Simulation summary

Within PET-OMAD-S (machine-learned potential), KTaO3 (Pm-3m) (started as P4mm) is found to have a compression modulus of 193 GPa. Experimentally, it has a bulk modulus of 235 GPa (cubic perovskite, adiabatic).
TaCu₂ (Immm) was studied in PBEsol, where its density of states N(E) averaged over approximately E_F ± 0.2 eV equals 0.383 states/eV per atom, its average Fermi velocity equals 4.697 10⁵ m/s, its Drude ħω_p (rms average over x, y and z) equals 4.934 eV and its direction-averaged resistivity scaling figure of merit (ρ_0λ) equals 13.99 10⁻¹⁶ Ω m².
LaY₃Pd₄O₁₀ (Pm) was studied in PBE0, where its calculated E_g (direct) equals 3.794 eV.
SbTeSe (P-1) was studied in LDA, where its mean atomic volume equals 27.9 Å^3/atom.